Computed values

Within DFT (r2SCAN), tetragonal Y2ScGe2 [P4/mbm, No. 127] is found to have a mean ε2 over 800–2500 nm (interband only, no Drude term) of 18.
orthorhombic K2NaHgCl5 [Cmc21, No. 36] was studied in r²SCAN+rVV10, where its Bader partial charge averaged over K sites equals 0.86 e, its Bader partial charge averaged over Na sites equals 0.87 e, its Bader partial charge averaged over Hg sites equals 0.95 e and its Bader partial charge averaged over Cl sites equals -0.71 e.
Within DFT (r2SCAN), orthorhombic Ni5Al3Si2 [Cmcm, No. 63] is found to have a free-carrier plasma energy without interband screening of 4.69 eV, a minimum unscreened plasma energy over polarizations of 3.04 eV, a position of the lowest plasmon resonance of 18.78 eV, a plasmonic quality factor −ε_1/ε_2 at 633 nm of 0.21, a percentage of solar radiation absorbed by an opaque slab of 44 % and a light transmittance τ_v of a 10 nm layer of 39 %.
Within DFT (r2SCAN), monoclinic ScW2Mn9 [C2, No. 5] is found to have a Bader partial charge averaged over Sc sites of 1.56 e, a Bader partial charge averaged over W sites of -0.08 e and a Bader partial charge averaged over Mn sites of -0.16 e.